Calculated properties

Ge2(OH)3F (space group P31m, #157)
functional: DFT-r2SCAN
electronic permittivity by r2SCAN: 3.09

Ag2BeCl6 (space group C222, #21)
functional: r2SCAN+rVV10
volume: 22 Å³/atom